| crystal | space group | system | method | bulk modulus B [GPa] |
|---|---|---|---|---|
| tetragonal AuIn | P4/mmm, no. 123 | started as P4/mmm | PET-OMat-S (machine-learned potential) | 65 |